First-principles data

- InGaZnO₄ (No. 10), Sn atom occupying a Ga lattice site next to a Ga vacancy, Ga and Zn ordered in rows, charge -2, atom: Sn with 5 O at 1.95 to 2.07 Å, part of the defect: HSE06 ΔSCF on r²SCAN geometries (remark: such values missed their lab check, which had only other elements) ΔEB(Sn 3d) relative to Sn_Ga (q = +1) -1.45 eV